First-principles data

With one-shot HSE06 on r2SCAN+rVV10 orbitals and geometries, we obtain for a freestanding (110)-oriented tetragonal Hf₀.₅Zr₀.₅O₂ (P42/nmc) thin film with a thickness of 6 cation layers (hkl relative to a 3.6 Å × 3.6 Å × 5.2 Å cell, alternating Hf and Zr cation planes, each surface covered with 1 NH₃ per 26 Å² cell) (remark: this method missed its lab check; it may have no barrier to the lower form; sensitive to the arrangement of H; only metastable; the k-mesh can miss a band edge) an IE from the bulk valence band edge (two-face mean) of 7.42 eV.

With one-shot HSE06 on r2SCAN+rVV10 orbitals and geometries, we obtain for a free-standing (001) slab of monoclinic (P21/c) HfO₂ with 6 cation layers (clean surface, 1×2 supercell) (remark: this method missed its lab check; the k-mesh can miss a band edge) an IE from the bulk valence band edge (two-face mean) of 8.80 eV.

Calculations on a free-standing ZrO₂ slab (parent phase: polar orthorhombic Pca21, orientation: (011), cation layers: 8) (c-axis polarization, 3 H₂O added to each side of the slab, in-plane cell area 38 Å²) with r2SCAN+rVV10 (remark: not checked against measurements; sensitive to the arrangement of H; the k-mesh can miss a band edge) yield an ionisation potential at the positive polar surface of 4.96 eV, an IP (P⁻ surface) of 7.02 eV, an electron affinity (positive polarization face) of 1.96 eV, an electron affinity (EA) on the face with negative polarisation charge of 4.02 eV and a theoretical band-gap energy (counting any surface states) of 3.00 eV.

With one-shot HSE06 on r2SCAN+rVV10 orbitals and geometries, we obtain for a Pbcn TiO₂ (001) slab model (α-PbO₂ prototype, 4 cation layers, no substrate) (4.5 x 5.5 x 4.9 Å reference cell for hkl, uncovered surfaces) (remark: this method missed its lab check; the k-mesh can miss a band edge) an IE from the bulk valence band edge (two-face mean) of 8.13 eV.